DFT results

Task: estimate the HSE06 with spin–orbit coupling result for SiGe (Ge content 15.625%)/SiSn (Sn content 6.25%), strained to Si0.75Ge0.25 (001).
Answer: electron barrier from the first layer into the second 0.0109 eV, hole barrier from the first layer into the second -0.0529 eV, calculated first layer's gap 1.01 eV and calculated second layer's gap 0.967 eV

Q: What does HSE06 with spin–orbit coupling give for InAsP (P content 68.75%)/InAlP (In content 75%), strained to InP (001)?
A: The electron barrier from the first layer into the second is 0.479 eV, the hole barrier from the first layer into the second is 0.260 eV, the calculated first layer's gap is 1.02 eV and the calculated second layer's gap is 1.76 eV.

Q: What does HSE06 with spin–orbit coupling give for GaAsP (P content 50%)/AlGaAs (Al content 68.75%), strained to GaAs (001)?
A: The electron barrier from the first layer into the second is -0.0290 eV, the hole barrier from the first layer into the second is 0.249 eV, the calculated first layer's gap is 1.73 eV and the calculated second layer's gap is 1.95 eV.

Task: estimate the a dielectric-dependent hybrid with spin–orbit coupling result for CaSnO3/BiGa0.5In0.5O3 on SrHf0.25Ti0.75O3(001) (remark: this method failed a lab check: barrier for electrons).
Answer: electron barrier from the first layer into the second 0.229 eV